Compound & Symmetry & Theory & Result \\
\hline
ZrNbSiGe & Pmm2 & TPSS & calculated band gap 0.00 eV \\
CSi13 & R3 & PET-OMAD-S (machine-learned potential) & elastic constant C44 53.51 GPa; Poisson's ratio (Hill average) 0.247; Vickers hardness (empirical estimate) 9.038 GPa; longitudinal speed of sound in a polycrystal 8.514 km/s; transverse speed of sound in a polycrystal 4.935 km/s; elastic Debye temperature 619.9 K \\